Simulation summary

## bulk HfF4 (C2/c), etch reaction HfF4(s) + N2H4(g) → HfF4(N2H4)(g)
RPBE//r²SCAN+rVV10 results
remark: only r2SCAN+rVV10 has a lab check's verdict
overall reaction energy per atom removed: -0.19 eV

## amorphous Ga-Zn oxide (Ga:Zn = 5:1), Ga atom (bonded to 4 O; to 5 O without the defect; 3.66 Å from the defect) at an O vacancy (charge 0; the missing O was bonded to 3 Ga and 1 Zn; nearest metals Ga at 1.4 Å, Ga at 1.8 Å, Zn at 2.6 Å, Ga at 2.8 Å and Ga at 3.5 Å)
r²SCAN results
remark: not checked against measurements; a learned potential made the glass; includes a lasting rearrangement of the glass; with the core hole its sign may differ
initial-state Ga 1s core-level shift (CLS) from the mean Ga binding energy in the defect-free film: -0.17 eV
defect-induced initial-state shift in the Ga 1s binding energy of the same atom: -0.28 eV

## ionizing electron–Mn(SiH3)(CO)5 collision producing Mn(CO)5 + SiH3⁺ + 2e in the gas phase
ωB97M-V//ωB97X-D3(BJ) results
remark: not checked against measurements
Eth (thermochemical, 0 K): 10.67 eV

## pristine Cu2O(111), N atom (bonded to 2 C and Si) of intact adsorbed SiMe2(NMe2)2, adsorbate coverage of 0.81 per nm²
PBEsol ΔSCF on r²SCAN+rVV10 geometries results
remark: not checked against measurements; another termination may be more stable; the surface is metastable, as it has a lower form
N 1s photoemission peak shift on the binding-energy scale, taking N coordinated to 2 C and one Si in vapor-phase SiMe2(NMe2)2 as zero: 0.28 eV

## amorphous oxide with a metal composition of In:Ga:Zn = 2:1:1, Ga atom (bonded to 4 O; 2.71 Å from the defect) at an O vacancy (charge +2; the missing O was bonded to 2 Ga and 1 Zn; nearest metals Ga at 1.8 Å, Zn at 1.9 Å, Ga at 2.7 Å, Ga at 2.7 Å and Ga at 3.4 Å)
HSE06 on r²SCAN geometries results
remark: such values missed their lab check; a learned potential made the glass
⁷¹Ga quadrupole coupling constant (C_Q): 21.5 MHz

## amorphous indium-zinc oxide (1:2 In:Zn), O atom (bonded to 1 In and 3 Zn; 2.90 Å from the defect) at an O vacancy (charge +2; the missing O was bonded to 1 In and 3 Zn; nearest metals Zn at 2.5 Å, In at 2.8 Å, Zn at 2.9 Å, Zn at 3.0 Å and Zn at 3.1 Å)
r²SCAN results
remark: not checked against measurements; a learned potential made the glass; without the cell's charged background, about 0.2 eV higher per unit of positive charge; with the core hole its sign may differ
initial-state O 1s core-level shift (CLS) from the mean O binding energy in the defect-free film: 0.55 eV
defect-induced initial-state shift in the O 1s binding energy of the same atom: 0.13 eV

## initially bare GaN(10-10), after adsorbing 4.1 Cl per nm², 0.99 nm² cell
HSE06//r²SCAN+rVV10 results
vacuum level shift relative to the unmodified surface, referenced to the electrostatic potential deep in the slab: 1.02 eV

## alpha-quartz germanium(IV) oxide (#152), Si_{Ge}-Si_{Ge} complex, charge 0, C1 symmetry, local vibrational mode: the 14th highest of 16, in a phonon gap
r²SCAN results
remark: its lab check passed, but had no case like this
mode frequency (harmonic): 390 cm⁻¹
harmonic vibrational frequency ω after ²⁸Si-to-³⁰Si isotopic substitution of the defect's two Si atoms: 388 cm⁻¹

## niobium at the coincidence-lattice interface of copper (111) with the titanium-terminated (111) face of TiN, area per solute 0.66 nm², supercell with 4:3 surface cells, rotation angle 30°, in-plane strains in TiN of -2.4% and -2.4%
GGA-PBEsol results
remark: the same calculation in r2SCAN missed its lab check; an idealized interface, with no sites tried inside the TiN; the conductor would break within itself first
free-surface minus interface segregation energy per solute atom (Rice-Wang, negative = embrittling), with the solute on the Cu fracture surface: 0.51 eV

## α-cristobalite SiO2(101) with 4.9 single silanols per nm², band of the bend of OH bonded to Si (mixed with the Si-O stretch of OH bonded to Si; the higher in wavenumber of 2 such; one mode per cell) at the reacting site after the step Hf-O-H* + SiCl4 → Hf-O-SiCl3* + HCl (earlier: HfCl4 binds at O-H and loses Cl as HCl, then H2O replaces the grafted group's Cl with OH, releasing HCl (three times)), 1.6 nm² cell
r²SCAN+rVV10 results
remark: not checked against measurements; the product may have lower forms
IIR per cell (E ⊥ surface): 4.2 km/mol

## indium gallium zinc oxide (#10), O_{i}-Ga_{Zn} complex, ordered-cation model, N↑ − N↓ equivalent to 0 μB at q = +1 and 1 μB at q = 0, q = +1 not in its lowest-energy configuration but a metastable one
DD-r²SCAN results
remark: one charge is never the lowest (negative U); the pair isn't bound at some charges
configuration coordinate displacement ΔQ for the +1/0 transition: 5.97 amu^½ Å
max. atomic displacement, +1/0: 0.85 Å

## Ru(0001)-(2×2)-O (hcp hollow, 1/4 ML), band of the antisymmetric Ti-O stretch of O bonded to three Ru and Ti (mixed with the Ru-O stretch of O bonded to three Ru and Ti; symmetric Ti-N stretch of N bonded to two C and Ti; one mode per cell) at the reacting site after the step Ti(NMe2)4 → Ti(NMe2)3* + NMe2*, 1.0 nm² surface cell
rev-vdW-DF2 results
remark: not checked against measurements; the product may have lower forms
IIR per cell (E ⊥ surface): 12 km/mol

## PtSi (Pnma), (100) surface, MnP-type structure, axes b < a < c, 16.8 Å slab, relaxed in the 1×1 cell, cut between atomic planes 0.81 Å apart, with Si outermost on both sides, for the outermost Si atom
r²SCAN results
remark: in r2SCAN the structure is unstable, or nearly so, even before it's strained
vertical shift from the bulk lattice site (positive towards the vacuum): -0.06 Å
magnitude of the lateral shift from the unrelaxed bulk position: 0.01 Å
QTAIM atomic charge: 1.13 e
shortest Si-Pt interatomic distance: 2.38 Å

## bare (110)-oriented tantalum surface, O atom (in C5MoO5; bonded to C; one of 2 alike) of the adsorbed product of the step Mo(CO)6 → Mo(CO)5* + CO*, adsorbate coverage of 0.81 per nm²
r²SCAN ΔSCF on r²SCAN+rVV10 geometries results
remark: not checked against measurements; the product may have lower forms; a charge-transfer final state, so the main line may lie higher
core-level shift (CLS) of O 1s, after addition of the surface's pre-adsorption work function, with respect to O bound to C in the free hexacarbonylmolybdenum(0) molecule: -2.57 eV
final-state (screening) part of the O 1s shift (relative to O bonded to C in gaseous hexacarbonylmolybdenum, after adding the adsorbate-free surface's work function): -2.22 eV

## fluorinated m-ZrO2(-111) with 18.0 F/nm², reaction Zr* + 4 F* + 4 HBr(g) → Zr vacancy + ZrBr4(g) + 4 HF(g) at a top Zr atom (originally bonded to 6 F; already out on the surface, 6.4 Å from its lattice site), rebuilt surface geometry, in-plane cell area 1.33 nm²
RPBE//r²SCAN+rVV10 results
remark: r2SCAN+rVV10 missed its lab check on which materials etch; the surface has many rebuilt forms, and lower ones may exist; the surface is metastable, as it has a lower form
overall reaction energy per atom removed: 1.83 eV

## reaction CHC* → CH* + C* on Al/Cu-terminated η2-CuAl(001) (axes b < c < a)
optB88-vdW//rev-vdW-DF2 results
remark: not checked against measurements
reaction energy with each species adsorbed separately: 0.17 eV

## OsAl (#221), vacancy-assisted ruthenium migration, substitutional on the Al site, paired with V_Al
r²SCAN results
remark: this method missed its lab check; an upper bound
diffusion activation energy at constant vacancy concentration: 3.93 eV

## amorphous Si3N4 with 4.3 NH2 and 4.3 NH per nm², C atom (in C11H20O2; bonded to 2 C and O) of reacted 2,2,6,6-tetramethyl-3,5-heptanedione (enol) (inserted into a surface Si-N bond), coverage 0.43 per nm²
r²SCAN ΔSCF on r²SCAN+rVV10 geometries results
remark: not checked against measurements; one small patch, and a learned potential made the glass; the surface is metastable, as it has a lower form; other products may be lower
core-level C 1s binding-energy shift (relative to C bonded to O and 2 C in gaseous Hthd, 1.32, 1.37 and 1.51 Å from its heavy neighbours): -2.07 eV
initial-state part of the C 1s shift (relative to C bonded to O and 2 C in gaseous Hthd, 1.32, 1.37 and 1.51 Å from its heavy neighbours): -1.20 eV
final-state (screening) part of the C 1s shift (relative to C bonded to O and 2 C in gaseous Hthd, 1.32, 1.37 and 1.51 Å from its heavy neighbours): -0.87 eV

## amorphous indium-zinc oxide (2:1 In:Zn), O atom (bonded to 3 In and 1 Zn at 1.89 to 2.53 Å), quenched, defect-free, sample ID 7
LAK on r²SCAN geometries results
remark: such values missed their lab check; a learned potential made the glass
nuclear quadrupole coupling constant C_Q of ¹⁷O: -1.85 MHz

## 4H-carborundum, F_{i}-B_{C} complex, 4H polytype, charge -1, spin 1/2, on the quasi-cubic site of C, about Cs symmetry, nucleus: Si with 3 C at 1.87 to 1.90 Å and 1 B at 1.91 Å, 1.91 Å from the atom with the most spin
HSE results
remark: this charge is never the stable one
net spin within the atom's Voronoi cell: 0.046 electrons
integrated s spin density inside the atomic PAW sphere: 0.003 electrons
PAW-sphere p spin population of the atom: 0.017 electrons
d contribution to the site's PAW-sphere spin magnetisation: 0.011 electrons

## missing Si atom close to the Al2O3/Si(001) heterointerface, 4.6 Å into the Si from interface 2, the lower (001) face of Si against Al2O3, at a site bonded to 4 Si
TASK results
remark: one site in one model; a metastable level in HSE06; a nearby site is lower; a lower state of another sort isn't counted; not converged with the cell's size; the same calculation in HSE06 missed its lab check
ε(0/-2) − E_VBM, Si: 0.60 eV

## hydroxylated h-La2O3(0001) with 10.0 OH nm⁻², surface O atom (bonded to 5 La; 3.4 Å below the adsorbate-free surface's top heavy atom) beside the adsorbed product of the step O-H* + O-AlMe2* → (O)2AlMe* + CH4 (earlier: AlMe3 monomer binds at O-H and loses Me as CH4), adsorbate coverage of 0.83 per nm²
PBEsol ΔSCF on r²SCAN+rVV10 geometries results
remark: its lab check passed, but had no case like this; one of several forms of this termination; the surface is metastable, as it has a lower form; the product may have lower forms; a little less sure, as it converged slowly
O 1s binding energy (referenced to the vacuum level of the adsorbate-free surface, calibrated to one measured line): 531.89 eV

## Cu substituting for Si at the coincidence NiSi2–TiN interface (Si-terminated NiSi2(111), Ti-terminated TiN(111)), area per solute 0.88 nm², supercell with 7:12 surface cells, rotation angle 10.9°, in-plane strains in TiN of -2.8% and -2.8%
r²SCAN results
remark: this method missed its lab check; an idealized interface, with no sites tried inside the TiN; the conductor would break within itself first
ΔW_sep per solute atom (Rice-Wang), solute on the NiSi2 fracture surface, negative for embrittlement: 0.11 eV
W_sep(segregated) − W_sep(clean) per unit area, solute on the NiSi2 fracture surface: 0.02 J m-2

## the reaction CH2CNCCH2* → CH2CNCCH* + H* on Co/Si-terminated CoSi2(110)
harmonic transition-state theory on RPBE//rev-vdW-DF2 results
log10 kf(200 °C) in s⁻¹: 3.0
log10 kf(300 °C) in s⁻¹: 4.7
log10 kf(400 °C) in s⁻¹: 5.9
300 °C reverse rate constant per site at unit coverages, log10(k/s⁻¹): 9.7